Calculated properties

Measurements on MgAl2O4 (Fd-3m) find a formation enthalpy of -2299.9 kJ/mol (298 K).
Q: What does LAK give for normal spinel MgAl2O4 (remark: doubtful: it includes the strain energy of another functional's geometry)?
A: The heat of formation is -3.30 eV/atom.

Task: estimate the hybrid DFT (HSE06) result for LaNiN (P4_2/mmc) (remark: doubtful: it includes the strain energy of another functional's geometry).
Answer: heat of formation -0.92 eV/atom

Q: What does vdW-DF-C09 give for Zr3Zn (I4/mmm)?
A: The heat of formation is -0.18 eV/atom.

Q: What does TM give for Cu2AlSi (Fm-3m)?
A: The heat of formation is 0.08 eV/atom.

Q: What does PET-MAD-S 1.6 (machine-learned potential) give for Sc2HfPt2 (P-3m1)?
A: The heat of formation is -1.09 eV/atom.

Q: What does DFT (PBEsol) give for CaAlSi (I4_1md)?
A: The heat of formation is -0.40 eV/atom.

Task: estimate the hybrid DFT (HSE06) result for NbFe4Au (F-43m).
Answer: heat of formation -0.02 eV/atom

Q: What does hybrid DFT (HSE06) give for Sn2C (I-4m2)?
A: The heat of formation is 0.79 eV/atom.

Task: estimate the DFT (r2SCAN) result for SrCuBiTe3 (P2_1/m).
Answer: heat of formation -0.76 eV/atom

Task: estimate the r²SCAN+D3(BJ) result for NbMo3S2Se6 (P3m1).
Answer: heat of formation -0.86 eV/atom

Q: What does PET-OMat-S (machine-learned potential) give for LaAuZnP2 (P3m1)?
A: The heat of formation is -0.75 eV/atom.

Task: estimate the DFT (PBEsol) result for Au2SnInSb (P3m1).
Answer: heat of formation -0.10 eV/atom

Task: estimate the hybrid DFT (HSE06) result for Cd2SnSiAs4 (I-42m).
Answer: heat of formation -0.16 eV/atom

Q: What does DFT (PBEsol) give for Mg2AgGaS4 (I-42m)?
A: The heat of formation is -0.98 eV/atom.

Q: What does hybrid DFT (HSE06) give for Ag5Sn (C2)?
A: The heat of formation is -0.01 eV/atom.

Task: estimate the hybrid DFT (HSE06) result for Hg2Zn3S2Te3 (Imm2).
Answer: heat of formation -0.51 eV/atom